First-principles data

r2SCAN gives K2NaLiAg4I8 [P222, no. 16] a density of 4.334 g/cm³, a mean distance to the nearest neighbour of 2.836 Å, a lattice constant a of 7.813 Å, a lattice constant b of 8.448 Å, a lattice constant c of 9.026 Å and a mean distance from Li to its 4 nearest neighbours of 2.828 Å. PBEsol predicts that selenium substituting for arsenic in Sc4PAsSb2 [P2/m, no. 10] (site fraction 1/4) has a density of states within about 0.4 eV of the Fermi level of 0.272 states/eV per atom. r²SCAN-L gives Ru3Ir [Pmmn, no. 59] a formation energy of -0.05 eV per atom. r2SCAN predicts that ScMnF5 [C2/c, no. 15] has a largest spin moment on one atom of 4.341 μB. r2SCAN predicts that the (100) surface of Ti2Mo2N3 [I4/mmm, no. 139] (slab thickness = 10.5 Å) has a surface energy of 1.82 J/m². PBEsol predicts that CaAg2Sn [Pmmn] has a computed band gap of 0.00 eV. HSE06 predicts that delafossite LaCuO2 has an onset of strong absorption (10 per μm) of 4.328 eV, a reflectance at 589 nm of 13.30 %, a refractive index at 589 nm of 2.148, an extinction coefficient at 589 nm of 0.000, a refractive index at 193 nm of 1.892 and an extinction coefficient at 193 nm of 0.671. PBEsol predicts that a neutral native tin interstitial in TiVSn2S8 [C2/m, no. 12] (relative to the pure elements, supercell of 24 atoms) has a formation energy of -0.73 eV. r2SCAN predicts that the (11-20) surface of Ru2PtAg [R3m, no. 160] (slab thickness = 4.1 Å) has a surface energy of 2.26 J/m². PBEsol predicts that the (100) surface of Rb3AuI2 [I4/mmm, no. 139] (slab thickness = 5.1 Å) has a surface energy of 0.16 J/m². r²SCAN+SOC gives the (110) surface of TiRh2Al3 [P4/mmm, no. 123] (slab thickness = 8.3 Å) a surface energy of 1.96 J/m². PET-MAD-S 1.6 (machine-learned potential) predicts that Sr2La2MgIn3 [R3m, no. 160] has a formation energy of -0.47 eV per atom.